Computed values

* gaseous Mn(CO)⁻, quintet, anion of: carbonylmanganese: r²SCAN-D4//ωB97X-D3(BJ) electronic energy difference E(septet) − E(quintet) 0.41 eV